tetragonal germanium dioxide, substitutional Sc impurity at the Ge site (Sc_Ge), charge 0, spin 1/2, about Cs symmetry, nucleus: Ge with 6 O at 1.81 to 1.95 Å, 1.95 Å from the atom with the most spin; HSE06; nuclear quadrupole coupling constant CQ of ⁷³Ge: 25.4 MHz; asymmetry parameter of the electric-field-gradient (EFG) tensor: 0.38; Voronoi atomic spin population ρ: -0.008 electrons; s-orbital spin population in the atom's PAW sphere: -0.003 electrons; local p-channel spin population (PAW-sphere projection): -0.007 electrons; d-orbital spin population in the atom's PAW sphere: -0.002 electrons